r²SCAN+rVV10 run on a single Rh adatom on TiN(111), with a full layer of O in the places of the next N, and H on one O in three (remark: this method missed its lab check on metal adatoms; a lower site may have been missed; an idealized termination; one such structure, met by chance) finished: free-atom-referenced adsorption energy once the atom has entered or restructured the surface = -4.497 eV
GGA-PBEsol run on single tungsten adatom at an A-type step, with its square microfacet, on Pd(111) (remark: the same calculation in r2SCAN+rVV10 missed its lab check on metal adatoms; one such structure, met by chance) finished: free-atom-referenced adsorption energy once the atom has entered or restructured the surface = -9.821 eV
r²SCAN+rVV10 run on single V adatom on clean Si(100)-p(2×2) with buckled dimers (remark: this method missed its lab check on metal adatoms; may depend on the cell and k-mesh; functionals disagree on its spin; one such structure, met by chance) finished: free-atom-referenced adsorption energy once the atom has entered or restructured the surface = -4.863 eV
GGA-PBEsol run on a single C adatom on V(110) (remark: not checked against measurements; one such structure, met by chance) finished: free-atom-referenced adsorption energy once the atom has entered or restructured the surface = -9.201 eV
r²SCAN+rVV10 run on Hf/GaN(10-10) (single adatom, bare surface) (remark: this method missed its lab check on metal adatoms; a lower site may have been missed; the program warned about an electronic state; one such structure, met by chance) finished: free-atom-referenced adsorption energy once the atom has entered or restructured the surface = -7.895 eV
r²SCAN+rVV10 run on a single Rh adatom at a close-packed step of Al(100) (remark: this method missed its lab check on metal adatoms; one such structure, met by chance) finished: free-atom-referenced adsorption energy once the atom has entered or restructured the surface = -6.981 eV